Simulation summary

* Ta2WMn in Fm-3m: PBEsol+DMFT largest long-lived d-shell local moment in the paramagnetic state 0.324 μB, max. d-shell μ_inst 1.997 μB
* PH4I in P4/nmm, sheet, 3 layers: LDA CBM depth below vacuum 3.72 eV
* BaRuZnP in P4/nmm, (100) face, t_film = 4.0 Å: r2SCAN+SOC (remark: doubtful: it includes the strain energy of another functional's geometry) specific surface energy 1.03 J/m²
* barium platinate in C2/m: r2SCAN V/N 15.4 A^3/atom
* ordered Cd0.75Zn0.25Se0.5Te0.5 in R3m, substitutional S on the Se site (SSe) (site 1 of 2), 1 out of 8: HISS computed largest gap near E_F 1.412 eV, computed E_gap (HOMO-LUMO) 1.412 eV
* FeNiTe, sheet: PBEsol workfunction 3.96 eV
* GdVO3 in Pnma, (100) face, t_film = 8.4 Å: HSE06 (remark: not the ground state; doubtful: it includes the strain energy of another functional's geometry) specific surface energy 1.35 J/m²
* AgTeI in C2/m, (010) face, t_film = 4.2 Å: HISS+SOC computed band gap 0.85 eV
* SrBe2PAs in I4mm: PBEsol (remark: doubtful) static ε_r 28.5
* Co2InAg3Cu4 in Amm2: MACE-MPA-0 (machine-learned potential) ΔE_f 0.15 eV/atom
* Nb7Ru in I4/mmm, (100) face, t_film = 11.4 Å: r2SCAN workfunction 4.45 eV
* Sc4As3S in Cmmm, neutral As self-interstitial (As_i), 32-atom supercell, referenced to the pure elements: r2SCAN ΔE_f 3.97 eV
* Al6PSb5 in Pmm2: r2SCAN computed band gap 0.96 eV
* TiCr2 in Fd-3m, Zr substituting for Cr, 1 in 16: HSE06 DOS near E_F (about ±0.4 eV) 0.494 states/eV per atom
* YIr4Ge6 in I-42m: PBEsol (remark: without LO-TO splitting) highest optical phonon frequency at Γ 297 cm⁻¹
* Fe2AlGe in P4/mmm, neutral Al-on-Ge antisite defect (AlGe), supercell of 32 atoms: LDA DOS near E_F (about ±0.4 eV) 0.908 states/eV per atom, spin polarisation of the electronic states near the Fermi level -19.57 %, maximum atom-resolved spin moment 0.265 μB
* ordered W0.6Mo0.4SSe in Cm, neutral S-on-Se antisite defect (SSe) (site 2 of 5), supercell of 30 atoms: r2SCAN+D3(BJ)-ATM+SOC computed largest gap near E_F 1.001 eV, computed E_gap (HOMO-LUMO) 1.001 eV
* Cu5Zn6 in Immm, (001) face, t_film = 11.3 Å: HSE12s DOS near E_F (about ±0.2 eV) 0.234 states/eV per atom
* AuBi2Sb in R-3m: LDA DOS near E_F (about ±0.2 eV) 0.476 states/eV per atom, average Fermi velocity 11.80 10⁵ m/s
* Mg23MnB8N24 in I4mm: HSE06 computed largest gap near E_F 1.357 eV, computed E_gap (HOMO-LUMO) 1.357 eV, maximum atom-resolved spin moment 4.083 μB
* Ta4Rh, (110) film, t_film ≈ 10 Å, surface ∥ parent {310}_cubic, outermost Ta → V: HSE06 computed band gap 0.00 eV
* NbAu4Ag in P4/mmm: PBEsol DOS near E_F (about ±0.2 eV) 0.479 states/eV per atom
* Ni10PbSiAs2 in I4/mmm: r2SCAN+rVV10 ΔE_f -0.17 eV/atom
* Cu2ZnGeTeSe3 in Cm: AM05 DOS near E_F (about ±0.4 eV) 0.136 states/eV per atom